Computed values

triclinic V5O12 in #1, Ti(V) (site 5 of 5), 10% Ti substitution | HSEsol (remark: doubtful) | calculated widest gap near the Fermi level 1.912 eV
Rb2AgBiCl6 in I4/m, (100) surface, 3.7 Å film | hybrid DFT (HSE06) | surface energy 0.2 J/m²
orthorhombic MgNiSn2 (100) surface in #65, 11.5 Å thick layer | DFT-PBEsol | surface energy 0.9 J/m²
La3ScN2O3 in Cm | MACE-MPA-0+D3(BJ) (machine-learned potential) (remark: doubtful: the cell and its end members may not have kept one structure) | energy of mixing from La4N2O3 and Sc4N2O3 in the C2/m structure 56.95 meV/atom